First-principles data

Crystal & Symmetry & Method & Maximum atom-resolved spin moment [Bohr magnetons] \\
\hline
CrLi$_{2}$SiO$_{5}$ & Pmn2$_{1}$ & r2SCAN meta-GGA & 2.010 \\